| Crystal | Symmetry | Method | Result |
|---|---|---|---|
| YCeCs2Se4 | P-3m1 | r²SCAN+rVV10 | site moments (Ce) 1.01 μB |
| CdYNa2F8 | Pmmm | r2SCAN | site moments (Cd) 0.10 μB |
| CoTi2 | I4/mmm | r2SCAN | site moments (Ti) -0.19 μB; site moments (Co) 1.27 μB |
| Rh4Mn3Ta | P4/mmm | r2SCAN | site moments (Ta) -0.10 μB; site moments (Rh) 0.58 μB |
| OsCrEuO6 | P-31c | r2SCAN | site moments (Eu) 6.26 μB; site moments (Cr) 2.15 μB; site moments (Os) 1.01 μB; site moments (O) 0.05 μB |
| GaFe4Ge3 | R3 | r2SCAN | site moments (Ga) -0.09 μB; site moments (Ge) -0.10 μB |
| Sc6MnSb2 | P-62m | r2SCAN | site moments (Mn) -3.45 μB |
| SnFe4Hf | F-43m | r2SCAN | site moments (Hf) -0.55 μB; site moments (Fe) 2.70 μB |